First-principles data

compound, space group, functional, result
Br6 Mn1 Mo1, R3, r2SCAN+U+rVV10, largest local moment 4.31 μB; saturation magnetization 0.37 T; absolute spin polarisation at the Fermi level 100 %; min(E_non-FM) − E_FM 4 meV per magnetic atom
Fe1 Ni4 Th1, Cmmm, r2SCAN, net magnetic moment μ 0.64 μB per atom
Li7CuF9, P1, r2SCAN, largest local moment 0.76 μB; saturation magnetization 0.00 T; min(E_non-FM) − E_FM -1 meV per magnetic atom
C1 Mg1 N2, R-3m, DD-r2SCANH, theoretical E_g 6.64 eV